formula	system	method	remark	result
pristine β-Si3N4(10-10)	surface N atom (bonded to 3 Si; 2.0 Å below the adsorbate-free surface's top heavy atom; N-Si 1.74 to 1.77 Å) beside reacted HfCl4 (split into Cl2Hf (on N and Si) and 2 × Cl (on Si)), coverage 0.76 × 10¹⁴ cm⁻²	PBEsol ΔSCF on r2SCAN+rVV10 geometries	its lab check passed, but had no case like this; other products may be lower	binding energy Eb of the nitrogen 1s level with respect to the vacuum level of the surface without adsorbates (calibrated to one measured line) 402.85 eV; N 1s relative binding energy (substrate line set to zero) -0.81 eV
amorphous SiO2 bearing 4.1 OH groups per square nanometer	N atom (bonded to 2 C and Zr; one of 3 alike) of intact adsorbed Zr(NMe2)4, coverage 0.69 × 10¹⁴ cm⁻²	r2SCAN ΔSCF on r2SCAN+rVV10 geometries	its lab check passed, but had no case like this; one small patch, and a learned potential made the glass; the surface is metastable, as it has a lower form; at best metastable, as a reacted form is lower	binding energy Eb of the nitrogen 1s level with respect to the vacuum level of the surface without adsorbates (calibrated to one measured line) 402.79 eV
Ir(111) slab with a p(2×2) array of O adatoms in threefold fcc positions (¼ monolayer)	N atom (bonded to 2 C and Sn, and to Ir of the surface; one of 2 alike) of intact adsorbed Sn(NMe2)4, coverage 0.98 × 10¹⁴ cm⁻²	RPBE ΔSCF on r2SCAN+rVV10 geometries	its lab check passed, but had no case like this; partly dissociated, with a bond stretched by over 18%	binding energy of the N 1s photoemission line (zero at the Fermi level, calibrated using one measured line) 397.65 eV
bare TiN(100) surface	N atom (in C6H18HfN3; bonded to 2 C and Hf, and to Ti of the surface; one of 2 alike) of the adsorbed product of the step Hf(NMe2)4 → Hf(NMe2)3* + NMe2*, coverage 0.86 × 10¹⁴ cm⁻²	r2SCAN ΔSCF on r2SCAN+rVV10 geometries	its lab check passed, but had no case like this; the program warned about the relaxation's electronic state; the product may have lower forms; the hole is probably overscreened in this small cell	binding energy of the N 1s photoemission line (zero at the Fermi level, calibrated using one measured line) 399.35 eV; N 1s relative binding energy (substrate line set to zero) 2.13 eV; final-state component of the N 1s CLS (referenced to the substrate line) 1.19 eV
bare RuAl(110) surface	N atom (bonded to 2 C and Si) of intact adsorbed SiH3(NiPr2), coverage 1.00 × 10¹⁴ cm⁻²	RPBE ΔSCF on r2SCAN+rVV10 geometries	its lab check passed, but had no case like this; at best metastable, as a reacted form is lower	binding energy of the N 1s photoemission line (zero at the Fermi level, calibrated using one measured line) 398.45 eV
pristine Ru(0001)	N atom (in C6H18N3Si; bonded to 2 C and Si, and to Ru of the surface; one of 2 alike) of reacted SiH(NMe2)3 (split into C6H18N3Si (on Ru) and H (on Ru)), coverage 0.99 × 10¹⁴ cm⁻²	RPBE ΔSCF on r2SCAN+rVV10 geometries	its lab check passed, but had no case like this; other products may be lower	binding energy of the N 1s photoemission line (zero at the Fermi level, calibrated using one measured line) 399.07 eV
pristine W(110)	N atom (bonded to 2 C and Hf, and to W of the surface; one of 3 alike) of intact adsorbed HfCp(NMe2)3, coverage 0.88 × 10¹⁴ cm⁻²	r2SCAN ΔSCF on r2SCAN+rVV10 geometries	its lab check passed, but had no case like this	binding energy of the N 1s photoemission line (zero at the Fermi level, calibrated using one measured line) 398.89 eV
bare NiAl(110)	N atom (bonded to 2 C and Si, and to Al of the surface) of intact adsorbed SiH3(NMe2), coverage 1.08 per nm²	RPBE ΔSCF on r2SCAN+rVV10 geometries	its lab check passed, but had no case like this	binding energy of the N 1s photoemission line (zero at the Fermi level, calibrated using one measured line) 399.29 eV
Cl-covered Si(100)-p(2×1) with all dimers doubly occupied (one Cl per dimer Si)	N atom (bonded to 2 H and C, and to Si of the surface; donating an H bond to Cl) of intact adsorbed BuNH2, coverage 0.85 × 10¹⁴ cm⁻²	r2SCAN ΔSCF on r2SCAN+rVV10 geometries	-	binding energy Eb of the nitrogen 1s level with respect to the vacuum level of the surface without adsorbates (calibrated to one measured line) 406.21 eV
amorphous Al2O3 with 7.2 F per nm²	N atom (bonded to 2 C, and to Al of the surface) of intact adsorbed pyridine, coverage 0.90 per nm²	PBEsol ΔSCF on r2SCAN+rVV10 geometries	its lab check passed, but had no case like this; one small patch, and a learned potential made the glass; the surface is metastable, as it has a lower form	binding energy Eb of the nitrogen 1s level with respect to the vacuum level of the surface without adsorbates (calibrated to one measured line) 406.79 eV
clean Si0.5Ge0.5(100)-p(2×2) with buckled dimers	N atom (in C4H12NSi; bonded to 2 C and Si, and to Si of the surface) of reacted SiMe2(NMe2)2 (split into C4H12NSi (on Ge and Si) and C2H6N (on Si)), coverage 0.82 × 10¹⁴ cm⁻²	r2SCAN ΔSCF on r2SCAN+rVV10 geometries	its lab check passed, but had no case like this; one random arrangement of the alloy; other products may be lower	binding energy Eb of the nitrogen 1s level with respect to the vacuum level of the surface without adsorbates (calibrated to one measured line) 405.15 eV
pristine Rh(111)	N atom (bonded to 3 Rh of the surface) of reacted NF3 (split into N (on Rh) and 3 × F (on Rh)), coverage 1.01 × 10¹⁴ cm⁻²	r2SCAN ΔSCF on r2SCAN+rVV10 geometries	its lab check passed, but had no case like this; other products may be lower	binding energy of the N 1s photoemission line (zero at the Fermi level, calibrated using one measured line) 397.33 eV
TiN(001)/a-HfO2/TiN(001) (+5.2 O/nm²)	N atom (bonded to 5 Ti at 2.06 to 2.15 Å; 3.1 Å from the defect's centre; in the electrode's outer plane) at F on O's site (1.9 Å into the amorphous HfO2 from the electrode's outer plane) in a stack	PBEsol ΔSCF on r2SCAN geometries	atoms' shifts narrowly missed their lab check; one small model of the interface; the stack has a lower, rebuilt form	nitrogen 1s photoelectron binding energy Eb below the Fermi level, calibrated to one experimental reference line 396.87 eV; N 1s XPS chemical shift from the mean line of the electrode interior in the defect-free stack -0.63 eV; initial-state part of ΔEB(N 1s) w.r.t. the mean EB of interior electrode sites with the defect absent -0.53 eV; core-hole relaxation part of the N 1s chemical shift with respect to the average line inside the electrode in the pristine structure -0.10 eV
bare MgO(100) surface	N atom (bonded to 3 Si, and to Mg of the surface) of intact adsorbed trisilylamine, coverage 0.71 × 10¹⁴ cm⁻²	PBEsol ΔSCF on r2SCAN+rVV10 geometries	its lab check passed, but had no case like this; at best metastable, as a reacted form is lower	binding energy Eb of the nitrogen 1s level with respect to the vacuum level of the surface without adsorbates (calibrated to one measured line) 402.46 eV
gaseous 4-methylamino-3-penten-2-one (Hacnac)	N atom (bonded to H and 2 C; donating an H bond to O), isolated gas-phase molecule	RPBE ΔSCF on r2SCAN+rVV10 geometries	-	N 1s binding energy (referenced to the vacuum level, calibrated to one measured line) 404.94 eV; EB(N 1s) − EB(N 1s of N bonded to 3 H in gas-phase NH3) -0.58 eV
Mo(110) with half a monolayer of O adsorbed at three-fold hollows in a (2×1) pattern	N atom (in C9H17N2Zr; bonded to 2 C and Zr) of reacted ZrCp(NMe2)3 (split into C9H17N2Zr (on Mo and O) and C2H6N (on Mo)), coverage 0.89 × 10¹⁴ cm⁻²	r2SCAN ΔSCF on r2SCAN+rVV10 geometries	its lab check passed, but had no case like this; other products may be lower	binding energy of the N 1s photoemission line (zero at the Fermi level, calibrated using one measured line) 397.92 eV